r2SCAN shifted to the HSE06 gap gives LaScNpO6 (P-31c) an ordinary refractive index at 589 nm of 2.12 and a RI at 589 nm (along c) of 1.99. r2SCAN+rVV10 gives Cd(H2PO4)2·2H2O (P2_1/c) an average Bader volume per Cd atom of 14.5 Å3, an average Bader volume per H atom of 1.4 Å3, an average Bader volume per P atom of 2.9 Å3 and an average Bader volume per O atom of 16.7 Å3.